DFT results

Q: What does vdW-DF2 give for As substituting for Si in NpCo2Si2 (I4/mmm) (1 in 10) (remark: not the ground state; doubtful: it includes the strain energy of another functional's geometry)?
A: The substitution energy is 0.4 eV.

Task: estimate the rVV10 result for a neutral Pb vacancy in PbSnS2 (P3m1) (36-atom cell).
Answer: mean outward shift of the defect site's first shell of neighbours 0.148 Å and largest shift of a host atom 0.705 Å